DFT results

- Pt9NiMn2 (P-3m1), +2.4% biaxial strain in the (0001) plane, other dimensions held: AM05 electronic DOS in a window of about ±0.4 eV centered on the Fermi energy 1.144 states/eV per atom, spin polarization P close to the Fermi level -2.65 %, maximum atom-resolved spin moment 3.737 Bohr magnetons
- B2 RuSc (Pm-3m): WC electronic DOS in a window of about ±0.4 eV centered on the Fermi energy 0.913 states/eV per atom